compound & system & method & remark & (0/-2) charge transition level above the a-Al$_{2}$O$_{3}$ VBM [eV] \\
\hline
interstitial-type O defect near the boundary of non-crystalline Al$_{2}$O$_{3}$ on non-crystalline SiO$_{2}$ & 2.0 Å into the amorphous Al2O3 from interface 1, bonded to 1 Al + 1 O at charge +1, bonded to 3 Al at charge -2 & r²SCAN & one site in one model; the glass itself may hold the carrier; includes a wider rearrangement of the stack; not converged with the cell's size; its depth differs with its charge; the same calculation in HSE06 missed its lab check & 0.64 \\